With r²SCAN, we obtain for chromium at the tungsten position (Cr_W) in WTa2Hf2C5 in R-3m (1 in every 4 substituted) (remark: doubtful) a ΔE_sub of -0.49 eV.
With r2SCAN+D3(BJ), we obtain for Zn2HgS2Se in R3m a hole effective mass (harmonic mean over directions) of 0.267 m_0.
Calculations on neutral antisite iodine on the bromine sublattice (I_Br) in Y2O2BrI in P4mm (48-atom host supercell, chemical potentials taken from the elemental phases) with HSE06+D3(BJ) (remark: doubtful: it includes the strain energy of another functional's geometry) yield a defect formation enthalpy ΔH_f of 0.36 eV.
Calculations on IrVNbTi in F-43m with MACE-MPA-0 (machine-learned potential) yield a formation enthalpy of -0.46 eV/atom.
Calculations on Pd2Pt2MoCr in Pmm2 with WC yield a DOS near E_F (about ±0.4 eV) of 0.831 states/eV per atom.
Calculations on a neutral iron-site vacancy (V_Fe) in Cu2PtFe in I-4m2 (32-atom host supercell, chemical potentials taken from the elemental phases) with r²SCAN yield a defect formation enthalpy ΔH_f of 0.97 eV.
With r²SCAN, we obtain for neutral antisite magnesium on the aluminum sublattice (Mg_Al) in AlIr5Mg2B2 in P4/mbm (40-atom simulation cell) an average outward breathing displacement of the defect's nearest neighbours of 0.036 angstrom and a largest displacement magnitude among host-lattice atoms of 0.039 angstrom.
With r²SCAN, we obtain for a neutral rhodium-site vacancy (V_Rh) (11-fold site) in Rh6SrGeAs3 in P-6m2 (33-atom simulation cell) an average outward breathing displacement of the defect's nearest neighbours of -0.031 angstrom and a largest displacement magnitude among host-lattice atoms of 0.147 angstrom.
With GGA-PBEsol, we obtain for the GaCaI3 (110) surface in C2/m (19.4 Å thick layer) a VBM depth below vacuum of 5.75 eV.
Calculations on the PtPd3Ge2 (001) surface in C2/c (5.7 Å thick layer) with r²SCAN yield an average nearest-neighbor distance of 2.441 angstrom, a height difference between the highest and lowest nuclei in the film of 4.070 angstrom and a shortest interatomic distance of 2.376 angstrom.
With optB88-vdW, we obtain for Mo2W3S7Se3 in Cm a mean atomic volume of 19.2 Å³ per atom.
Calculations on ordered In0.5Al0.5P in I-42d with GGA-PBEsol yield a mean atomic volume of 22.7 Å³ per atom.
With vdW-DF-cx, we obtain for lithiotantite (Ta3LiO8) an electron effective mass m* of 1.78 m_0.
Calculations on the (010) surface of Ni3AgSn2Sb in Cm (6.2 Å film) with r²SCAN yield a work function φ of 4.44 eV.
Calculations on strontium at the titanium position (Sr_Ti) in hexagonal TiB2 (1 in every 8 substituted) with DFT-LDA (remark: doubtful: it includes the strain energy of another functional's geometry) yield a ΔE_sub of 7.21 eV.
With MACE-MPA-0+D3(BJ) (machine-learned potential), we obtain for ZrHfN2O in I4mm a mean atomic volume of 17.6 Å³ per atom.
With HSE, we obtain for neutral antisite aluminum on the lanthanum sublattice (Al_La) in AlRh4La2Ge3 in P-4m2 (40-atom host supercell, chemical potentials taken from the elemental phases) (remark: doubtful: it includes the strain energy of another functional's geometry) a defect formation enthalpy ΔH_f of 2.95 eV.
With r2SCAN+SOC, we obtain for silver at the gold position (Ag_Au) in Au2YMg2 in I4/mmm (1 in every 10 substituted) a DOS near E_F (about ±0.4 eV) of 0.506 states/eV per atom.
Calculations on cobalt at the tin position (Co_Sn) in SnTa3 in Pm-3n (12.5% Co-doped) with GGA-PBEsol yield a DOS near E_F (about ±0.4 eV) of 1.028 states/eV per atom.
With HSE, we obtain for InCu4Mn in P63mc (remark: doubtful: it includes the strain energy of another functional's geometry) a formation enthalpy of -0.08 eV/atom.
With PBEsol+DMFT, we obtain for AlIrFeTa in I-4m2 a maximum long-time d-shell magnetic moment in the paramagnetic phase of 1.104 Bohr magnetons and a maximum equal-time d-shell moment of 1.897 Bohr magnetons.
With r2SCAN+rVV10, we obtain for CoI3 in R-3 a formation enthalpy of -0.49 eV/atom.
With r2SCAN+SOC, we obtain for the W4Nb (100) surface in C2/m (19.4 Å thick layer) (remark: doubtful: it includes the strain energy of another functional's geometry) a surface energy per unit area of 3.78 J/m2.
Calculations on palladium at the niobium position (Pd_Nb) in 1T-NbS2 (1 in every 9 substituted) with r2SCAN+D3(BJ) yield a DOS near E_F (about ±0.4 eV) of 0.504 states/eV per atom.